Within EAM (force field), the (0001) surface of AgCu2 (P3112) (13.0 Å film) is found to have a specific surface energy of 1.02 J/m².
Within DFT-HSE06, ScMnGe(001) (P4/nmm, #129) (20.2 Å film) (remark: doubtful: it includes the strain energy of another functional's geometry) is found to have a specific surface energy of 1.13 J/m².
CsVSe2(001) (C2/c, #15) (8.0 Å film) was studied in DFT-PBEsol, where its specific surface energy equals 0.58 J/m².
Co5Cu(11-20) (P-6m2, #187) (4.9 Å film) was studied in MACE-MPA-0 (machine-learned potential), where its specific surface energy equals 2.37 J/m².
Co2In3(10-10) (P-3m1, #164) (11.3 Å film) was studied in DFT-r2SCAN, where its specific surface energy equals 1.15 J/m².
SrTiO3(10-11) (R-3, #148) (8.9 Å film) was studied in DFT-HSE06, where its specific surface energy equals 0.68 J/m².
Within DFT-PBEsol, Ag4Cu3Al(11-20) (R3m, #160) (7.0 Å film) is found to have a specific surface energy of 1.22 J/m².
Within r2SCAN+SOC, the (11-20) surface of HfTa2NbN4 (P3m1) (6.0 Å film) (remark: doubtful: it includes the strain energy of another functional's geometry) is found to have a specific surface energy of 2.60 J/m².
ScTaCo2Bi2(010) (Pmn2_1, #31) (8.6 Å film) was studied in r2SCAN+rVV10, where its specific surface energy equals 2.03 J/m².
CaIr2O6(10-11) (P-31m, #162) (6.6 Å film) was studied in DFT-PBEsol (remark: doubtful), where its specific surface energy equals 0.94 J/m².
Rb3HCl2(10-10) (P-3m1, #164) (11.7 Å film) was studied in DFT-HSE06, where its specific surface energy equals 0.28 J/m².
The (100) surface of Pd7Au5 (C2/m) (6.4 Å film) was studied in DFT-PBEsol, where its specific surface energy equals 1.52 J/m².